Calculated properties

Calculations on the vapor-phase ligand metathesis of TiF4 with AlI3 giving TiF3I and AlFI2 with ωB97M-V//ωB97X-D3(BJ) (remark: not checked against measurements) yield a ΔHr(T = 298 K) of 11.5 kJ/mol, a reaction Gibbs energy ΔrG at 100 °C and 1 bar of 2.1 kJ/mol, a reaction Gibbs energy ΔrG at 200 °C and 1 bar of -0.8 kJ/mol, a reaction Gibbs energy ΔrG at 300 °C and 1 bar of -3.6 kJ/mol and a reaction Gibbs energy ΔrG at 400 °C and 1 bar of -6.5 kJ/mol.
With ωB97X-D3(BJ), we obtain for the reaction of NiCl2 with CH3OH to form Ni(CH3O)Cl and HCl in the gas phase a 298 K reaction entropy at 1 bar of 11.3 J/(mol K) and a zero-point energy correction to the reaction enthalpy of -12.0 kJ/mol.
With LAK ΔSCF on r²SCAN geometries, we obtain for an O atom (neighbours Zn at 1.88 Å (which has 3 O), Zn at 1.93 Å (4 O), In at 2.01 Å (4 O); 3.39 Å from the defect) at an O vacancy (charge +2; the missing O was bonded to 2 In and 1 Zn; nearest metals Zn at 2.8 Å, In at 2.9 Å, Zn at 3.2 Å, In at 3.3 Å and Ga at 3.6 Å) in low-density amorphous structure of InGaZnO4 at 5.53 grams per cubic centimetre (remark: not checked against measurements; a learned potential made the glass; without the cell's charged background, about 0.2 eV higher per unit of positive charge) an O 1s binding energy relative to the average for oxygen in the defect-free film of -0.10 eV.
With r²SCAN + T-matrix and Boltzmann transport, we obtain for Na on C's site in 3C-SiC (space group F-43m) (charge +3, Na relaxed off the site, no free-carrier scattering, 1e20 defects/cm³) (remark: this method missed its lab check on dopants that give free carriers; the defect's scattering is probably a little low; rough, as an atom is too loosely held to be harmonic) a lattice thermal conductivity κL at 300 K including only the force-constant perturbation of the defect of 139 W m-1 K-1.
With r²SCAN + Boltzmann transport with a constant mean free path, we obtain for Zr5Ni4Al (space group P4/m) (r2SCAN structure) (remark: this method missed its lab check) an apparent carrier density 1/(e·abs(⟨RH⟩)) at 295 K of 1.51 ×10²² cm⁻³ and a Hall-effect mobility at 295 K per nm of carrier mean free path of 2.04 cm²/(V s).
Calculations on rock-salt MgO with 3 Be for Mg in 16 formula units (lowest arrangement found, stress-free, space group Cm) with DD-PBE0 on r²SCAN+rVV10 geometries (remark: not checked against measurements) yield a computed band gap of 7.77 eV.
With r²SCAN+rVV10, we obtain for the reaction Si-CH3 + HF → Si-F + CH4 of one molecule with one Si-CH3 bond in amorphous Si36N22C28H54 (SiCN:H, [H] = 39 at.%) (for one 1.85 Å Si–C bond selected for low product energy, attacked Si coordinated by 2 N and 2 C, leaving C by 3 H and 1 Si, at 108°, 110° and 114° to the breaking bond) (remark: not checked against measurements; the glass is a bond-switching model) a pre-reactive complex energy relative to the separated reactants (free molecule and empty glass) of -0.13 eV.
Calculations on an H atom (neighbours In at 1.93 Å (which has 5 O), In at 2.03 Å (6 O); nearest O at 2.53 and 2.59 Å) at interstitial H (charge -1; as H on metal; nearest metals In at 1.9 Å, In at 2.0 Å, In at 2.9 Å, In at 3.0 Å and In at 3.2 Å) in a-In2O3 with LAK on r²SCAN geometries (remark: such values missed their lab check, which had only other elements; a learned potential made the glass; usually not the lowest form at this charge; the sign means little, as η is near 1) yield a ²H quadrupolar coupling constant (C_Q) of -0.026 MHz and an EFG asymmetry parameter η of 0.90.
With RPBE, we obtain for a single Rh adatom at an Ag-substituted A-type step of Rh(111), with every second edge atom replaced by Ag (remark: the same calculation in r2SCAN+rVV10 missed its lab check on barriers; the adatom is metastable, as it's lower once it enters or rearranges the surface; the added element's arrangement is assumed) an upper-terrace surface diffusion activation energy, hop mechanism of 0.178 eV, a hopping activation energy along the base of the step of 0.682 eV, an Ea for step descent by hopping (initial state at the upper step edge) of 1.119 eV, an EES (hopping), descent saddle relative to terrace saddle of 0.897 eV, a step-edge exchange barrier for downward transport, referenced to the adatom at the upper edge of 0.357 eV and an ESB for descent by exchange (descent transition state relative to terrace transition state) of 0.136 eV.
With RPBE on r²SCAN+rVV10 geometries, we obtain for one Ru atom on a substrate-free 1T-TiS2 single layer with an isolated S vacancy in the upper atomic plane of S (remark: not checked against measurements) an Ea for penetration of the sheet from above, from the landing site of 1.11 eV and an Eb(bottom→top) through the sheet, referenced to the landing site of 1.52 eV.
Calculations on H2 adsorbed on a full inhibitor layer of trimethoxy(propyl)silane (bound by Si(nPr)(OMe)3 + H* → SiC5H13O2* + CH4O; 2.0 per nm²) on amorphous TiO2 with 4.1×10¹⁴ OH/cm² (at a gas pressure of 10 Pa, in a 1.46 nm² simulation cell) with transition-state theory on HSE06-D3(BJ)//r²SCAN+rVV10 (remark: r2SCAN+rVV10 missed its lab check on layers' densities and losses; one patch of a glass that a learned potential made) yield a log10 θ_mol,eq (fractional, non-reactive) at 250 °C of -8.9.
Calculations on a Ga atom (neighbours O at 1.81, 1.84, 1.85 and 1.87 Å; nearest metal Zn at 2.99 Å) in amorphous In-Ga-Zn oxide (In:Ga:Zn = 1:3:2) (defect-free, quenched sample 4) with LAK ΔSCF on r²SCAN geometries (remark: not checked against measurements; a learned potential made the glass) yield a Ga 2p binding energy relative to the average for gallium in the defect-free film of -0.56 eV.
Calculations on the reaction C4H9S* + H2O → BuSH + OH* at a full inhibitor layer of butanethiol (bound by BuSH + OH* → C4H9S* + H2O; 3.3 per nm²) on amorphous HfO2 with 6.7×10¹⁴ OH/cm² (at a gas pressure of 10 Pa, in a 1.19 nm² simulation cell) with transition-state theory on ωB97M-V//r²SCAN+rVV10 (remark: r2SCAN+rVV10 missed its lab check on layers' densities and losses; an upper limit; from a constrained structure, not a true saddle; one patch of a glass that a learned potential made; with estimated vibrations) yield a log₁₀ of the net reaction rate per surface site (s⁻¹) at 150 °C, side reactions ignored of -1.2, a log₁₀ of the net reaction rate per surface site (s⁻¹) at 250 °C, side reactions ignored of -0.3, a log₁₀ of the net reaction rate per surface site (s⁻¹) at 350 °C, side reactions ignored of 0.3 and a log₁₀ of the net reaction rate per surface site (s⁻¹) at 450 °C, side reactions ignored of 0.7.
With PBEsol, we obtain for the band of the antisymmetric deformation of SiH3 bonded to Ge (2 modes per cell) at the reacting site before the step SiH3* → SiH* + H2(g) (at two bonded surface atoms (Ge-SiH3 and Ge-H)) on (110)-oriented silicon with hydrogen surface termination outside the reaction site (1.3 nm² supercell) (remark: not checked against measurements) an absolute IR intensity A per cell (E-field perpendicular to the surface) of 2.3 km/mol.
With RPBE//rev-vdW-DF2, we obtain for the dissociation of adsorbed CHCC into adsorbed CH and C2 on Si-terminated C49 TiSi2(021) (lattice parameters a < c < b) (remark: not checked against measurements) an energy change of the surface reaction, each species adsorbed on its own of 0.09 eV.
With HSE06 on r²SCAN+rVV10 geometries, we obtain for Ti-doped polar orthorhombic HfO2 (Pca2₁) with Ti on 3.12% of cation sites (zero stress, single Hf31TiO64 SQS, lowest-energy unconstrained switching path found, 32 f.u. reversed) (remark: not checked against measurements) a ferroelectric switching energy barrier of 70.6 meV per formula unit.
Calculations on defect complex V_O + 2 F near the heterointerface of an amorphous HfO2 film on amorphous InGa3Zn2O8 (5.8 Å from interface 1 on the amorphous HfO2 side) with HSE06 (remark: one site in one model; a lower structure may be missing; not checked against measurements) yield a binding energy of 2 F relative to free atoms (positive = bound), with the Fermi level at the valence band maximum of amorphous InGa3Zn2O8 of 3.21 eV, a total binding energy with respect to 2 isolated F atoms (positive = stable), Fermi level at the middle of the a-InGa3Zn2O8 band gap of 6.07 eV and a total energy gain from adding 2 free F atoms, with the Fermi level at the bottom of the conduction band of amorphous InGa3Zn2O8 of 8.93 eV.
Calculations on the etch step *Ti + *OH + HF(g) → *Ti-F + H2O(g) (HF turning OH into H2O) on TiN(111), with a full layer of O in the places of the next N, and H on one O in three (0.93 nm² cell) with rev-vdW-DF2//r²SCAN+rVV10 (remark: not checked against measurements) yield an intrinsic activation energy (relative to the adsorbed reactant) of 1.91 eV, a transition-state energy vs. reactants at infinite separation of 1.29 eV and an energy barrier of the back reaction from an intermediate of 1.97 eV.
Calculations on defect complex V_O + 2 H near the heterointerface of an amorphous HfO2 film on amorphous InGaZn4O7 (1.8 Å from interface 1 on the amorphous HfO2 side) with r²SCAN (remark: one site in one model; shallow levels aren't counted; the passivant doesn't stay bonded at the defect) yield a stable charge state q for any EF in the a-InGaZn4O7 gap of 4 e.
Calculations on the gas-phase dissociation CF3CF=CH2⁻ → CF3CCH2⁻ + F (parent molecule: 2,3,3,3-tetrafluoropropene) with ωB97M-V//ωB97X-D3(BJ) (remark: not checked against measurements; the ion is at best metastable) yield a fragmentation energy at 0 K of 2.97 eV.
With LAK on r²SCAN geometries, we obtain for an H atom (neighbours Zn at 1.84 Å (which has 4 O), In at 2.00 Å (4 O); nearest O at 2.60 and 2.72 Å) at an O vacancy holding one H (charge 0; as H on metal; the missing O was bonded to 2 In and 1 Zn; nearest metals In at 2.3 Å, Zn at 2.5 Å, Zn at 2.6 Å, In at 2.7 Å and In at 2.8 Å) in a-In-Zn-O (cation ratio In:Zn = 1:5) (remark: not checked against measurements; a learned potential made the glass; the structure isn't a minimum in HSE06; this form is never the stable one in HSE06) a one-third of the trace of the ¹H hyperfine tensor of 66.8 MHz, a principal hyperfine parameter Aii of ¹H (smallest in magnitude) of 64.0 MHz, an A_mid(¹H) (hyperfine principal value of intermediate magnitude) of 65.0 MHz and a ¹H hyperfine coupling tensor principal component (largest in magnitude) of 71.5 MHz.
With PBE0-D3(BJ), we obtain for the gas-phase reaction Ni(MeCp)2 + HF → Ni(MeCp)F + MeCpH (remark: not checked against measurements; the saddle lies below the separated products; the barrier from the reactants' complex may be much higher) a HTS − ΣH(separated reactants) at 298 K, one step of 50.0 kJ/mol and an Eyring activation entropy of one step at 298 K and 1 bar, with separated reactants as reference of -134 J/(mol K).
With HSE06 on r²SCAN geometries, we obtain for a Zn atom (bonded to 4 O; 2.46 Å from the defect) at interstitial H (charge +1; as a hydroxyl; nearest metals Zn at 2.5 Å, In at 2.6 Å, In at 2.6 Å, Zn at 2.6 Å and Zn at 2.9 Å) in amorphous In-Zn oxide (In:Zn = 1:1) (remark: such values missed their lab check; a learned potential made the glass; includes a lasting rearrangement of the glass) a C_Q (e²qQ/h) of ⁶⁷Zn of -22.6 MHz.
Calculations on substitutional F on the O site in amorphous Ga-Zn-O (Ga:Zn = 1:2) (O site whose first shell was Zn at 1.90, 1.92, 1.95 and 2.04 Å, electron chemical potential at the CBM, atomic chemical potentials set by ½F2 and ½O2) with HSE06 (relaxed in HSE06) (remark: a learned potential made the glass; not checked against measurements; one site in one model) yield a defect formation energy E^f[X^q] for q = +1 of -0.59 eV.
With r²SCAN ΔSCF on r²SCAN+rVV10 geometries, we obtain for an N atom (bonded to 3 C, and to Ru of the surface) of intact adsorbed NMe3 on uncovered (0001) face of ruthenium (coverage = 0.99/nm2) (remark: not checked against measurements) a core-level N 1s binding-energy shift (relative to N bonded to 3 C in gaseous NMe3, after adding the adsorbate-free surface's work function) of 0.44 eV, an initial-state part of the N 1s shift (relative to N bonded to 3 C in gaseous NMe3, after adding the adsorbate-free surface's work function) of 3.21 eV and a final-state (screening) part of the N 1s shift (relative to N bonded to 3 C in gaseous NMe3, after adding the adsorbate-free surface's work function) of -2.77 eV.
Calculations on the aqueous cleavage of the Si-O bond of Si(CH3)-O at a corner of the cage Si4O6, whose other corners bear H (a cluster model of a low-k organosilicate) by HF with H3O⁺ (direct reaction with 1 molar preassociated etchant, no adduct formed, 3 added explicit waters, not the lowest path identified) with r²SCAN-D4/SMD//B3LYP-D4 (remark: this method missed its lab check) yield an effective activation Gibbs energy at 25 °C (maximum rise above the lowest preceding minimum, reactants included) of 78.1 kJ/mol.
With DD-PBE0 on HSE06 geometries, we obtain for a vacancy of Ge next to a vacancy of Ge in diamond-cubic Ge (space group Fd-3m) (at the measured lattice, charge -2, spin 1, about C2h symmetry, nucleus: Ge with 4 Ge at 2.45 to 2.51 Å, 4.0 Å from the atom with the most spin, mean of 4 alike) (remark: the ground state is unsure; probably depends on the cell's size; the isotropic part lacks core polarization) an isotropic ⁷³Ge hyperfine constant of -4.95 MHz and an anisotropic ⁷³Ge hyperfine coupling constant b (A∥ = a + 2b) of -0.60 MHz.
Calculations on gaseous SiHFClI⁻ (doublet, anion of: chlorofluoroiodosilane) with ωB97X-D3(BJ) yield a Si–H distance of 1.494 Å, a Si–F distance of 1.631 Å, a Si–Cl distance of 2.214 Å, a Si–I distance of 2.742 Å, a ∠Cl–Si–F of 98 degrees and a ∠Cl–Si–H of 98 degrees.
Calculations on the SiH + NH2⁺ product channel in the gas-phase dissociation of SiH(NH2)⁺ with ωB97M-V//ωB97X-D3(BJ) (remark: not checked against measurements) yield a fragmentation energy at 0 K of 7.21 eV.
Calculations on wurtzite AlN alloyed with Y at 33.3% of the cation sites ((0001) monodomain film, in-plane biaxial strain 0%, a single quasi-random Al32Y16N48 configuration) with LDA (remark: not checked against measurements) yield a stiffness matrix element C11 of 255 GPa, a stiffness matrix element C12 of 139 GPa, a stiffness matrix element C13 of 127 GPa, a stiffness matrix element C33 of 218 GPa and a stiffness matrix element C44 of 75 GPa.
Calculations on an In atom (bonded to 5 O; to 6 O without the defect; 2.40 Å from the defect) at an O vacancy holding one H (charge -1; as H on metal; the missing O was bonded to 3 In and 1 Ga; nearest metals Ga at 2.3 Å, In at 2.3 Å, In at 2.4 Å, In at 2.5 Å and Zn at 3.1 Å) in amorphous In-Ga-Zn oxide (In:Ga:Zn = 1:2:1) with r²SCAN (remark: such values missed their lab check, which had only other elements; a learned potential made the glass; it may ionize in a larger cell; metals trap two of the electrons, and in HSE06 such forms are almost never as stable as charge +1; includes a lasting rearrangement of the glass) yield a ¹¹⁵In NMR quadrupolar coupling parameter C_Q of 296 MHz and an EFG asymmetry parameter η of 0.43.
Calculations on a Zn atom (neighbours O at 1.91, 1.99 and 2.06 Å; H at 1.69 Å; nearest metal Zn at 2.89 Å; 1.69 Å from the defect) at an O vacancy holding one H (charge +1; as H on metal; the missing O was bonded to 1 In and 3 Zn; nearest metals Zn at 1.7 Å, Zn at 1.9 Å, In at 2.2 Å, Zn at 2.5 Å and Ga at 3.6 Å) in amorphous multicomponent oxide with In, Ga and Zn cations in a mole ratio of 1:1:4 with LAK ΔSCF on r²SCAN geometries (remark: not checked against measurements; a learned potential made the glass; without the cell's charged background, about 0.2 eV higher per unit of positive charge) yield a Zn 2p binding energy relative to the average for zinc in the defect-free film of 0.62 eV.